crystal & space group & case & theory & remark & substitution energy E$_{sub}$ [eV] \\
\hline
AlAs (aluminum arsenide) & P4$_{2}$/mnm & silicon-on-arsenic substitution, 1 in every 16 substituted & PET-OMat-S (machine-learned potential) & - & 1.57 \\
Cd$_{7}$S$_{3}$Se$_{2}$Te$_{2}$ & Imm2 & arsenic-on-tellurium substitution, 1 in every 4 substituted & r²SCAN+D3(BJ)-ATM & doubtful: it includes the strain energy of another functional's geometry & 1.51 \\
ZrNb$_{3}$Al$_{2}$C$_{2}$ & P3m1 & nitrogen-on-carbon substitution (next to 3 Nb and 3 Zr), 1 in every 8 substituted & r2SCAN & - & -1.30 \\
Ba$_{2}$Au$_{3}$SnSb$_{4}$ & C222 & strontium-on-barium substitution, 1 in every 6 substituted & SOGGA11 & doubtful: it includes the strain energy of another functional's geometry & 0.47 \\